- zinc-blende Si0.5Ge0.5(110) surface, hydrogen-terminated film, 7.9 Å thick: SevenNet-l3i5 (machine-learned potential) γ (relative to bulk and molecular H2) 0.280 J/m²
- 2H-SiC (P63mc), (10-10) surface, 5.4 Å film, hydrogen-capped: DFT (r2SCAN) γ (relative to bulk and molecular H2) 0.010 J/m²
- silicon-I(110) surface, hydrogen-terminated film, 11.6 Å thick: DFT (PBEsol) (remark: doubtful: it includes the strain energy of another functional's geometry) γ (relative to bulk and molecular H2) 0.183 J/m²
- diamond-cubic germanium(001) surface (Fd-3m), hydrogen-terminated film, 7.1 Å thick: MS2 (remark: doubtful: it includes the strain energy of another functional's geometry) γ (relative to bulk and molecular H2) 0.576 J/m²